{"compound": "F⁻-mediated scission, with NH4⁺ present, of the Ge-Ge σ bond in GeH(OH)2-GeH3 in water (cluster model of germanium)", "system": "3 further explicit waters, etchant at 1 mol/L, its parts already together, direct path with no adduct", "method": "ωB97M-V/SMD//B3LYP-D4", "remark": "this method missed its lab check", "electronic energy of the reactant complex relative to the separated reactants [kJ/mol]": -50.0, "electronic energy of the first transition state relative to the separated reactants (Ge-F forms and Ge-Ge breaks) [kJ/mol]": 51.4, "electronic energy of the intermediate relative to the separated reactants (with the bond broken and a new group on the center) [kJ/mol]": 45.3, "electronic energy of the second transition state relative to the separated reactants (H transfer) [kJ/mol]": 72.8, "electronic energy of the product complex relative to the separated reactants [kJ/mol]": -40.8}
{"compound": "B4C", "space_group": "Cm", "system": "Te replacing C, on the 2a site with 6 B neighbours at a mean 1.74 Å", "method": "HSE06 hybrid DFT", "remark": "a further charge may be stable", "highest stable charge [e]": 2, "lowest stable charge [e]": -2}